Computed values

With DFT-r2SCAN, we obtain for S-for-Al substitution at the (101)[010] symmetric tilt grain boundary in the θ phase CuAl₂ (most energetically favourable site, 1 impurity atom per 0.92 nm²) (remark: a lower structure of the clean boundary exists) a smallest S-Al spacing around the S solute of 2.33 Å, a smallest S-Cu spacing around the S solute of 2.70 Å, a Bader charge on the S solute atom of -1.58 e and an atomic volume of the S solute (Voronoi) of 18.0 Å3.